Calculated properties

formula, symmetry, theory, remark, result
Cu₃SiTe, "P2/c, monoclinic", r2SCAN, -, formation enthalpy -0.06 eV/atom
Y₃N, "P3̄m1, trigonal", r2SCAN, the magnetic order is undecided, largest local moment 0.42 μ_B; μ_0M_s 0.00 T; absolute DOS spin polarization at EF 0.00 %; energy advantage of parallel spin alignment over the best alternative arrangement -2 meV per magnetic atom